Simulation summary

According to DD-RSH-CAM, a Na interstitial in CdI2-type HfS₂ has a dNN(Na–S) at q = +1 of 2.65 angstrom.